gas-phase reaction of (1,3-butadiene)(cyclopentadienyl)rhodium with CH₃SH to form Rh(CH₂CHCHCH₂)(CH₃S) and cyclopentadiene | ωB97X-D3(BJ) | r(Rh–C) of the reacting bond in the first reactant 2.20 Å | BO_Mayer(Rh–C) of the reacting bond in reactant 1 1.89 | atomic charge of Rh in the first reactant from Hirshfeld population analysis 0.34 e | H–S bond length (reacting bond, second reactant) 1.34 Å | Mayer's bond order for the reacting hydrogen-sulfur bond in the second-listed reactant 0.98
gas-phase protolysis Rh(EtCp)(chd) + HBr → Rh(chd)Br + EtCpH, EtCpH: 1-ethylcyclopentadiene, chd: 1,3-cyclohexadiene | ωB97X-D3(BJ) | r(Rh–C) of the reacting bond in the first reactant 2.21 Å | BO_Mayer(Rh–C) of the reacting bond in reactant 1 1.84 | atomic charge of Rh in the first reactant from Hirshfeld population analysis 0.33 e | H–Br bond length (reacting bond, second reactant) 1.42 Å | Mayer's bond order for the reacting hydrogen-bromine bond in the second-listed reactant 0.99
metathesis reaction Rh(CH₃)F₅ + Al(CH₃)₃ → Rh(CH₃)₂F₄ + Al(CH₃)₂F in the gas phase | ωB97X-D3(BJ) | r(Rh–C) for the bond formed in the first product 2.04 Å | Mayer bond index for the Rh-C bond formed in the first product 0.84 | first product's Hirshfeld charge on rhodium 0.72 e | new Al–F bond length in the second product 1.67 Å | Al-F Mayer BO (bond formed, product 2) 1.06 | charge on the aluminum centre in the second product by Hirshfeld partitioning 0.65 e
product complex of the gas-phase ligand exchange Rh(EtCp)(cod) + AlH3 → RhH(cod) + AlH2(EtCp), singlet; cod: 1,5-cyclooctadiene | ωB97X-D3(BJ) | rhodium–carbon distance for the bond that the reaction cleaves 3.44 Å | MBO of the Rh–C bond that breaks in the reaction 0.03 | aluminum–hydrogen distance for the bond that the reaction cleaves 1.83 Å | MBO of the Al–H bond that breaks in the reaction 0.45 | d(Rh–H) for the bond formed by the reaction 1.66 Å | Mayer bond order of the new Rh–H bond made by the reaction 0.51